DFT results

According to r2SCAN+U, rhombohedral LaCuO3 has a heat of formation of -2.27 eV/atom.

According to r2SCAN, Ir2GaB2 (I4/mmm) has a heat of formation of -0.31 eV/atom.

At the r2SCAN level, YCu4Au8 (No. 139) shows a heat of formation of -0.28 eV/atom.

At the PBEsol level, Hf27Zr26MoN54 (No. 2) shows a heat of formation of -1.88 eV/atom.

At the r2SCAN level, HfZrAs (No. 62) shows a heat of formation of -0.97 eV/atom.

According to r2SCAN, NaCaBN2 (No. 119) has a heat of formation of -1.04 eV/atom.

At the PBE0 level, GeSi2O6 (No. 5) shows a heat of formation of -2.51 eV/atom.

According to r2SCAN, La4OsSi5O18 (No. 1) (spin-paired calculation) has a heat of formation of -3.04 eV/atom.

According to r2SCAN, ZrTa2B4 (Immm) has a heat of formation of -0.94 eV/atom.

At the r2SCAN0 level, BaSr(O2)2 (No. 1) (spin-paired calculation) shows a heat of formation of -2.04 eV/atom.

According to HSE06+D3, BaZnPF (No. 129) has a heat of formation of -2.09 eV/atom.

At the r2SCAN+rVV10 level, KGe3As3 (Pnma) shows a heat of formation of -0.25 eV/atom.

According to r2SCAN+rVV10, La4SbTe3 (No. 139) has a heat of formation of -1.79 eV/atom.

According to r2SCAN, BaGa12O19 (No. 186) has a heat of formation of -2.17 eV/atom.

At the r2SCAN level, PrZnGe (No. 194) shows a heat of formation of -0.80 eV/atom.

At the r2SCAN level, Ag16Cd7TcSi8O32 (No. 1) shows a heat of formation of -1.46 eV/atom.

According to r2SCAN+rVV10, Sc6O (No. 162) has a heat of formation of -0.92 eV/atom.

At the r2SCAN+rVV10 level, Na3AlP2 (Ibam) shows a heat of formation of -0.64 eV/atom.

At the r2SCAN+rVV10 level, AgAlSiSe4 (No. 82) shows a heat of formation of -0.58 eV/atom.

At the r2SCAN level, BaRhGe3 (No. 107) shows a heat of formation of -0.59 eV/atom.

According to r2SCAN, Cu2MgSnSe4 (I-42m) has a heat of formation of -0.62 eV/atom.

According to r2SCAN, AgPb2 (No. 140) (spin-paired calculation) has a heat of formation of 0.02 eV/atom.

At the HSEsol level, Cs16Ag8LuSc7Br48 (Fm-3m) shows a heat of formation of -1.71 eV/atom.

At the r2SCAN+rVV10 level, Hg7Cd4PdTe8S4 (No. 1) shows a heat of formation of -0.28 eV/atom.

According to r2SCAN+rVV10, BaZn2O3 (Cmc21) has a heat of formation of -2.09 eV/atom.

According to r2SCAN, La2In3Sn3 (No. 99) has a heat of formation of -0.60 eV/atom.

At the B3LYP level, In8RuSi7O28 (No. 8) shows a heat of formation of -2.26 eV/atom.

According to r2SCAN, half-Heusler YPtSb has a heat of formation of -1.36 eV/atom.

At the r2SCAN level, Y4AlSe3 (No. 139) shows a heat of formation of -1.65 eV/atom.

At the r2SCAN+rVV10 level, Al5As3Se3 (No. 25) shows a heat of formation of -0.78 eV/atom.

At the r2SCAN level, Ca3Pd6Bi5 (No. 59) shows a heat of formation of -0.61 eV/atom.

At the r2SCAN level, Zr6ZnIn5 (Cmmm) shows a heat of formation of -0.40 eV/atom.